Simulation summary

formula & space group & case & functional & result \\
\hline
silver boride (Ag3B) & P6322 & on the lattice of Pd3B & DFT-r2SCAN & mean distance to the nearest neighbour 2.110 Å; mean distance from the Ag site to its 2 nearest neighbours 2.110 Å \\
Pd2In & Fd-3m & on the lattice of Ni2In & DFT-r2SCAN & mean distance to the nearest neighbour 2.574 Å; mean distance from the Pd site to its 6 nearest neighbours 2.434 Å \\
BiSbTe2Br2 & Pm & on the lattice of BiSbTe2I2 & HSE06+D3 & mean distance to the nearest neighbour 2.953 Å; mean distance from the Br site to its 3 nearest neighbours 3.076 Å \\
intermetallic MoCo3 & I4/mmm & on the lattice of MoPt3 & DFT-PBEsol & mean distance to the nearest neighbour 2.733 Å; mean distance from the Co site to its 12 nearest neighbours 2.764 Å \\
HgZn3SeTe3 & Pmm2 & +3.38% shear strain between [100] and [010] & DFT-HSE06 & mean distance to the nearest neighbour 2.607 Å; shortest distance from Te to its first shell of neighbours 2.653 Å; longest distance from Te to its first shell of neighbours 2.802 Å \\
barium trisulfide (BaS3) & Aea2 & +2.4% uniaxial strain along [010], other dimensions held & DFT-r2SCAN & mean distance to the nearest neighbour 2.348 Å; shortest distance from Ba to its first shell of neighbours 3.154 Å; longest distance from Ba to its first shell of neighbours 3.536 Å \\
AsTe2 & C2/m & on the lattice of SbTe2 & r2SCAN+D3(BJ) & mean distance to the nearest neighbour 2.680 Å; mean distance from the As site to its 5 nearest neighbours 2.925 Å \\
potassium iridium sulfide (KIrS2) & R3m & +3% uniaxial strain along [0001], other dimensions held & DFT-HSE06 & mean distance to the nearest neighbour 2.598 Å; shortest distance from K to its first shell of neighbours 3.168 Å; longest distance from K to its first shell of neighbours 4.077 Å \\
cubic tetranickel nitride & - & +2.4% biaxial strain in the (001) plane, other dimensions held & DFT-r2SCAN & mean distance to the nearest neighbour 2.022 Å; shortest distance from Ni to its first shell of neighbours 1.845 Å; longest distance from Ni to its first shell of neighbours 2.673 Å \\
lutetium indium sulfide (Lu3InS) & Pm-3m & on the lattice of Sc3InS & DFT-r2SCAN & mean distance to the nearest neighbour 2.601 Å; mean distance from the Lu site to its 2 nearest neighbours 2.402 Å \\
lithium silver aluminum selenide (LiAgAl2Se4) & I-42m & +1.8% shear strain between [110] and [001] & DFT-r2SCAN & mean distance to the nearest neighbour 2.452 Å; shortest distance from Al to its first shell of neighbours 2.408 Å; longest distance from Al to its first shell of neighbours 2.415 Å \\
V4NiGa & Cmmm & on the lattice of V4AuGa & DFT-r2SCAN & mean distance to the nearest neighbour 2.601 Å; mean distance from the Ni site to its 14 nearest neighbours 2.837 Å \\
AlGaIn2P3Sb & Cm & +2% biaxial strain in the (001) plane, other dimensions held & DFT-HSE06 & mean distance to the nearest neighbour 2.508 Å; shortest distance from Al to its first shell of neighbours 2.442 Å; longest distance from Al to its first shell of neighbours 2.640 Å \\
calcium scandium copper silicide (CaScCu2Si2) & P-3m1 & on the lattice of CaScCu2Ge2 & DFT-r2SCAN & mean distance to the nearest neighbour 2.621 Å; mean distance from the Si site to its 3 nearest neighbours 2.435 Å \\
SnGeSi & P-3m1 & +3.6% shear strain between [11-20] and [1-100] & DFT-r2SCAN & mean distance to the nearest neighbour 2.460 Å; shortest distance from Ge to its first shell of neighbours 2.400 Å; longest distance from Ge to its first shell of neighbours 2.603 Å \\
LaInSe2 & Amm2 & on the lattice of LaInTe2 & DFT-PBEsol & mean distance to the nearest neighbour 2.951 Å; mean distance from the Se site to its first shell of neighbours 3.182 Å \\